DFT results

Calculations on CaMg2Sb2 (P-3m1) with HSE06 yield a formation energy of -0.85 eV per atom.

With r2SCAN+rVV10, we obtain for the silver tantalum selenide Ag3TaSe4 (P-43m, #215) a formation energy of -0.43 eV per atom.

With r²SCAN, we obtain for the yttrium gallium nitride YGa3N4 (Cm, #8) a formation energy of -0.76 eV per atom.

With r2SCAN+rVV10, we obtain for Sb2TeI (R-3m, #166) a formation energy of -0.18 eV per atom.